Simulation summary

GGA-PBEsol predicts that w-BN (space group P63mc) (at 5 GPa) has an electron effective mass of 0.41 electron masses. vdW-DF-C09 predicts that WC-type TaC (space group P-6m2) has a density of states within about 0.2 eV of the Fermi level of 0.810 states/eV per atom and a mean Fermi velocity of 3.767 10⁵ m/s. r2SCAN meta-GGA predicts that rock-salt TiC (space group Fm-3m) (at 3 GPa) (remark: without LO-TO splitting) has a highest zone-center phonon of 519 cm⁻¹. PET-OMat-S (machine-learned potential) predicts that InAlP2 (space group P-4m2) ((100) in-plane biaxial strain of +2.4%) has an energy relative to the unstrained cell of 11.85 meV/atom and a mean in-plane stress, positive in tension of 3.311 GPa.